An O atom (bonded to 1 In and 2 Ga; 3.59 Å from the defect) at interstitial H (charge +1; as a hydroxyl; nearest metals Ga at 2.4 Å, Ga at 2.5 Å, Ga at 2.5 Å, Ga at 2.6 Å and Zn at 2.8 Å) in a-InGaZnO4 (low density, 5.24 g/cc) was studied in r2SCAN (remark: not checked against measurements; a learned potential made the glass; without the cell's charged background, about 0.2 eV higher per unit of positive charge; with the core hole its sign may differ), where its initial-state O 1s binding-energy shift (relative to its element's mean in the defect-free film) equals 0.23 eV and its initial-state O 1s binding-energy shift (relative to the same atom without the defect) equals 0.12 eV.